Crystal & Case & Method & Remark & Result \\
\hline
MoO on Si-precovered Mo(321) (16.2 Si/nm²) & in-plane cell area 1.11 nm² & r2SCAN+rVV10//rev-vdW-DF2 & the same calculation in rev-vdW-DF2 missed its lab check on clean surfaces & formation energy (against Mo(s), H2O(g) and H2(g)) -0.84 eV; change in adsorption energy from the clean surface (positive if weaker) 0.74 eV \\
Rh(CO)3* on CO-precovered Rh(111), 4.0 CO nm⁻² & in-plane cell area 1.01 nm² & r2SCAN+rVV10//rev-vdW-DF2 & the same calculation in rev-vdW-DF2 missed its lab check on clean surfaces; the slab's lower magnetic state isn't used & formation energy (against Rh(s), CH4(g), H2O(g) and H2(g)) 3.83 eV; change in adsorption energy from the clean surface (positive if weaker) 0.14 eV \\
interstitial N2 in an amorphous In–Ga–Zn oxide with atomic ratio In:Ga:Zn = 1:3:2 & void-adjacent site where it sits as molecular N2 in charge state 0, neither N bonded to a metal, E_F at the CBM, relative to N2 gas & DD-PBE0 & a learned potential made the glass; not checked against measurements; without dispersion; one site in one model & formation energy (charge 0) 0.87 eV \\
cyclo[C(CHC)CH(O)CHCHCHCH] adsorbed on Ru(10-11) & - & optB88-vdW//rev-vdW-DF2 & the same calculation in rev-vdW-DF2 missed its lab check & formation energy (against CH4(g), H2O(g) and H2(g)) 6.41 eV \\
adsorbed CH3O on Ir(111) & - & optB88-vdW//rev-vdW-DF2 & the same calculation in rev-vdW-DF2 missed its lab check & formation energy (against CH4(g), H2O(g) and H2(g)) 1.07 eV \\
substitutional nitrogen impurity (N_O) in amorphous InGaZnO4 prepared by melt quenching at 3 K/ps & O site with d(O–Ga) = 1.85 Å, d(O–Zn) = 1.97, 2.14 Å and d(O–In) = 2.21 Å in the defect-free cell, ε_F at CBM, μ = ½E(N2) and ½E(O2) & HSE06 (relaxed in HSE06) & a learned potential made the glass; not checked against measurements, and a related check on crystals missed; one site in one model; includes a lasting rearrangement of the glass & formation energy (charge +1) 5.88 eV \\
Co(CH3N(CH3)CH2CHN(CH3)CH3) adsorbed on Si-terminated CoSi2(111) & - & rev-vdW-DF2 & this method missed its lab check & formation energy (against Co(s), CH4(g), NH3(g) and H2(g)) 3.98 eV \\
adsorbed CH3C(O)O on Ni(111) & - & rev-vdW-DF2 & this method missed its lab check & formation energy (against CH4(g), H2O(g) and H2(g)) 1.43 eV \\
adsorbed CH3C(CH2)CH2 on Al-terminated RuAl(100) & - & optB88-vdW//rev-vdW-DF2 & the same calculation in rev-vdW-DF2 missed its lab check & formation energy (against CH4(g) and H2(g)) 2.33 eV \\
TiCl2 adsorbed on Si/Ti-terminated Ti5Si3(0001) & - & rev-vdW-DF2 & this method missed its lab check; the program warned about an electronic state; some starts fell apart, so it may be short-lived & formation energy (against Ti(s), HCl(g) and H2(g)) -4.75 eV \\
atomic H adsorbed on Si-terminated tetragonal MoSi2(112) precovered with 7.3 H per nm² & in-plane cell area 1.24 nm² & rev-vdW-DF2 & this method missed its lab check on clean surfaces & formation energy (against H2(g)) -0.28 eV; change in adsorption energy from the clean surface (positive if weaker) 0.24 eV \\
adsorbed SiH2SiH2 on Si-terminated NiSi2(111) & - & optB88-vdW//rev-vdW-DF2 & the same calculation in rev-vdW-DF2 missed its lab check & formation energy (against SiH4(g) and H2(g)) -1.00 eV \\